Calculated properties

Q: What does DFT-LDA give for the (110) surface plane of rock-salt tin arsenide in No. 225 (12.1-Å-thick slab) (remark: doubtful: it includes the strain energy of another functional's geometry)?
A: The surface energy per unit area is 0.73 J/m².

Task: estimate the MACE-MPA-0 (machine-learned potential) result for the (100) surface plane of Mg2SnSiP4 in No. 82 (11.6-Å-thick slab).
Answer: surface energy per unit area 0.93 J/m²

Task: estimate the HSE result for the (100) surface plane of BaAu3Ge in No. 107 (11.9-Å-thick slab) (remark: doubtful: it includes the strain energy of another functional's geometry).
Answer: surface energy per unit area 0.65 J/m²

Task: estimate the r²SCAN result for the (010) surface of ZnGePAs in Cc (7.8 Å film).
Answer: surface energy per unit area 0.78 J/m²

Q: What does GGA-PBEsol give for the (110) surface plane of Sc2Zr2Ag in No. 139 (6.7-Å-thick slab)?
A: The surface energy per unit area is 1.38 J/m².

Task: estimate the DFT-LDA result for the (110) surface plane of Ta3Ni2 in No. 139 (8.9-Å-thick slab) (remark: doubtful: it includes the strain energy of another functional's geometry).
Answer: surface energy per unit area 2.73 J/m²

Q: What does r2SCAN+SOC give for the (010) surface of CaMg2Rh in Pnma (11.7 Å film) (remark: doubtful: it includes the strain energy of another functional's geometry)?
A: The surface energy per unit area is 0.87 J/m².

Task: estimate the DFT-LDA result for the (001) surface plane of UMn4P2 in No. 136 (3.6-Å-thick slab) (remark: doubtful).
Answer: surface energy per unit area 2.83 J/m²

Q: What does r²SCAN give for the (010) surface plane of CsRbTlSb in No. 44 (12.4-Å-thick slab)?
A: The surface energy per unit area is 0.20 J/m².

Q: What does HISS give for the (100) surface of ScGe2 in Cmcm (3.9 Å film) (remark: doubtful: it includes the strain energy of another functional's geometry)?
A: The surface energy per unit area is 1.45 J/m².

Task: estimate the GGA-PBEsol result for the (001) surface plane of beta-lithium aluminium hydride (10.4-Å-thick slab).
Answer: surface energy per unit area 0.24 J/m²

Task: estimate the MS-B86bl result for the (110) surface plane of HfZrCSi in No. 123 (12.5-Å-thick slab) (remark: doubtful: it includes the strain energy of another functional's geometry).
Answer: surface energy per unit area 0.85 J/m²